First-principles data

HSE06 run on Ni2CuAuSn8 (I4/mmm, tetragonal) finished: ΔEf = -0.07 eV atom⁻¹
PBEsol run on CsF3 (R-3m) finished: ΔEf = -1.52 eV atom⁻¹